According to r²SCAN, Cs2NaBiCl6 (Fm-3m, No. 225) has a magnetic moment of 0.00 μB/atom.

At the r2SCAN+rVV10 level, TiMn5Ga3Sn (Cm, No. 8) shows a magnetic moment of 1.58 μB/atom.

At the r²SCAN level, Rb3NaRu2O8 (P-3m1) shows a magnetic moment of 0.00 μB/atom.

According to r2SCAN+U+rVV10, FeZrCl6 (P-31c, No. 163) (remark: the magnetic order is undecided) has a magnetic moment of 0.00 μB/atom.